Computed values

We ran PBEsol ΔSCF on r²SCAN+rVV10 geometries on an I atom (bonded to Hf, and to Zr of the surface; I-Hf 2.95 Å, I-surface Zr 3.06 Å) of intact adsorbed HfI4 on bare monoclinic ZrO2(-111) (coverage 0.75 per nm²) (remark: not checked against measurements) and found that its E_B(I 3d5/2) − E_B(I 3d5/2, I bonded to Hf in HfI₄ gas) is -1.93 eV.